Simulation summary

PBEsol run on Ga5AlN4As2 (P3m1), shear strain of +0.75% between the [0001] and [1-100] directions finished: avg. NN distance rNN = 2.021 Å, minimum first-shell distance around As = 2.331 Å, longest center-to-vertex distance in the As coordination polyhedron = 2.491 Å
r2SCAN run on MgCd2ZnS4 (P3m1), uniaxially strained by +1% along [1-100] finished: a = 4.054 Å, c lattice constant = 13.19 Å, volumetric mass density = 3.945 g/cm3, avg. NN distance rNN = 2.441 Å, minimum first-shell distance around Zn = 2.333 Å, longest center-to-vertex distance in the Zn coordination polyhedron = 2.439 Å